PBEsol on HSE06 geometries gives interstitial H (charge +1; 7.3 Å into the 4H-SiC from the interface; nearest its centre are H at 0.0 Å, C at 1.1 Å and Si at 1.9 Å) in a stack of SiO2 (nitrided) on SiC (4H polytype, (11-20) plane) (remark: atoms' shifts narrowly missed their lab check; one small model of the interface) a defect-induced ΔEB(C 1s) (initial state, one atom 3.3 Å from the defect center, lower of 2 distinct values there) of 0.36 eV and an initial-state C 1s BE shift due to the defect for the atom with the higher of 2 distinct values 3.3 Å from its center of 0.47 eV.